α-cristobalite SiO2(101) with 4.9 single silanols per nm², reaction O-Ta(NMe2)4* + O3 → O-Ta(NMe2)3(NMeCH2-OOOH)* (oxidant's insertion; following O-H* + Ta(NMe2)5 → O-Ta(NMe2)4* + HNMe2; the grafted Ta is bonded to one O of the surface), 1.63 nm² cell by HSE06-D3(BJ)//r2SCAN+rVV10 (remark: not checked against measurements) → reaction energy from separated reactants to product -2.29 eV
the reaction Mo(CO)6* → Mo(CO)5* + CO* on Mo/Si-terminated tetragonal MoSi2(110) by optB88-vdW//rev-vdW-DF2 (remark: this method puts whole depositions too far uphill; a pose with a barely broken bond is lower) → reaction energy for separately adsorbed reactants and products -2.34 eV
elementary step SiHOC(CF<sub>3</sub>)(CHC(CF<sub>3</sub>)(O))* → SiOC(CF<sub>3</sub>)(CHC(CF<sub>3</sub>)(O))* + H* over the Ir(100) slab by r2SCAN+rVV10//rev-vdW-DF2 (remark: not checked against measurements) → reaction energy for separately adsorbed reactants and products -0.32 eV